Calculated properties

Crystal	Space group	System	Theory	Cl–W nearest-neighbour bond length for charge +1 [Å]	Displacement of Cl from the lattice site in charge state +1 [Å]
WO3	P21/c	Cl on O's site, on the 4e site with 2 W neighbours at a mean 1.97 Å	hybrid DFT (HSE06)	2.36	0.63